First-principles data

bare W(110) versus amorphous Si3N4 with surface densities of 4.3 nm⁻² NH2 and 4.3 nm⁻² NH, initial uptake of Mo(CO)6 after the inhibitor trimethylamine (100 Pa; a layer with a one-molecule gap in each cell wherever it stays), precursor at 10 Pa by transition-state theory on optB88-vdW//r2SCAN+rVV10 (no better than guessing on published processes) (remark: r2SCAN+rVV10 missed its lab check on sticking probabilities; first steps on ideal surfaces, not a film's selectivity; one patch of a glass that a learned potential made; the slab has a lower form; this approach missed its lab check on selectivity; uptake on W(110) may be too high) -> log10 of the uptake rate ratio of W(110) to Si3N4 at 150 °C 10.4, log10 of the uptake rate ratio of W(110) to Si3N4 at 250 °C 9.2, log10 of the uptake rate ratio of W(110) to Si3N4 at 350 °C 8.4